First-principles data

We ran rVV10 on As1 S1 Se2 Zn1 (P-1) and found that its VRH shear modulus G is 13.42 GPa, its polycrystalline Young's modulus (Hill) is 35.35 GPa and its Poisson's ratio from the Hill-averaged bulk and shear moduli is 0.318. We ran PET-MAD-S 1.6 (machine-learned potential) on C1 Cu1 Ta1 Ti1 (R3m) and found that its VRH shear modulus G is 60.85 GPa, its polycrystalline Young's modulus (Hill) is 162.0 GPa, its elastic tensor component C11 is 273.6 GPa, its elastic tensor component C12 is 106.7 GPa, its elastic tensor component C13 is 115.3 GPa and its elastic tensor component C33 is 223.1 GPa.